Computed values

formula & space group & theory & result \\
\hline
Zr4N5 & C2/m & r²SCAN & mass per unit volume 6.07 g cm⁻³; E_hull (compound itself excluded from the hull) -6 meV per atom; energy of cohesion 7.03 eV/atom; density of states at the Fermi level 0.22 per eV per atom \\
tetragonal CaPd9As & P4mm & r²SCAN & mass per unit volume 10.05 g cm⁻³; E_hull (compound itself excluded from the hull) 31 meV per atom; energy of cohesion 4.14 eV/atom; density of states at the Fermi level 0.57 per eV per atom \\
monoclinic Cd2ZnTeO6 & P2_1/c & r²SCAN & mass per unit volume 7.37 g cm⁻³; E_hull (compound itself excluded from the hull) 26 meV per atom; energy of cohesion 3.64 eV/atom \\
cubic Tl3InCl4 & Pm-3m & r²SCAN+rVV10 & mass per unit volume 5.63 g cm⁻³; energy of cohesion 2.98 eV/atom \\
Heusler Cu2ZrAl & Fm-3m & r²SCAN & mass per unit volume 6.82 g cm⁻³; E_hull (compound itself excluded from the hull) 7 meV per atom; energy of cohesion 4.66 eV/atom; density of states at the Fermi level 0.30 per eV per atom \\
trigonal Li3AlSe3 & P3m1 & r²SCAN & mass per unit volume 3.15 g cm⁻³; E_hull (compound itself excluded from the hull) 90 meV per atom; energy of cohesion 3.52 eV/atom \\
CoSn2TaS8 & Pm & r²SCAN+rVV10 & mass per unit volume 4.90 g cm⁻³; E_hull (compound itself excluded from the hull) 40 meV per atom; energy of cohesion 4.39 eV/atom \\
orthorhombic Ba3NiCu2 & Cmcm & r²SCAN & mass per unit volume 4.96 g cm⁻³; E_hull (compound itself excluded from the hull) 76 meV per atom; energy of cohesion 3.05 eV/atom; density of states at the Fermi level 0.75 per eV per atom \\